Calculated properties

Q: What does RPA@r²SCAN give for InNaO2 in No. 160?
A: The E_f is -1.86 eV per atom.

Q: What does MS-PBEl give for Si3CO8 in No. 5 (remark: doubtful: it includes the strain energy of another functional's geometry)?
A: The E_f is -2.20 eV per atom.

Q: What does MGGAC give for W3NiB4 in No. 8 (strained +5.4% in shear between [100] and [010])?
A: The N(E) within ~0.2 eV of E_F is 0.332 states/eV per atom.

Q: What does optB88-vdW give for MnFePd in I4mm (remark: not the ground state)?
A: The N(E) within ~0.2 eV of E_F is 0.892 states/eV per atom, the average v_F is 2.610 10⁵ m/s, the DOS spin polarization near E_F is -41.20 % and the largest on-site spin moment is 3.403 Bohr magnetons.

Task: estimate the r²SCAN+rVV10 result for InB5P3Sb3 in P3m1.
Answer: N(E) within ~0.4 eV of E_F 0.137 states/eV per atom

Q: What does r²SCAN give for InPdRuMg in No. 216 ((111)-plane biaxial strain: -2.4%)?
A: The lattice constant a is 6.281 angstrom, the density ρ is 9.300 g/cm3, the mean nearest-neighbour (NN) spacing is 2.692 angstrom, the shortest bond length from In to its first coordination sphere is 2.699 angstrom, the largest In–ligand distance in the first coordination shell is 2.783 angstrom and the ε_⊥ (normal to the (111) plane) is 1.716 %.

Q: What does HSE06 give for Pb4SSe2Te in No. 160?
A: The E_f is -0.55 eV per atom.

Q: What does HSE12s give for MgNi2Al in P4/mmm (+1.5% uniaxial strain along [110])?
A: The cell volume per atom is 12.8 Å³ per atom.